Compound, System, Theory, Remark, Segregation energy from its most stable site in bulk Mo (negative if bound) [eV]
interstitial O at the asymmetric 48.9° grain boundary (1 -4 0)/(-10 -2 7) (Σ51) in bcc Mo, "site ranked 115 of 121 from the most stable by a learned potential, 0.81 solute atoms per nm²", DFT-r2SCAN, not checked against measurements, -0.42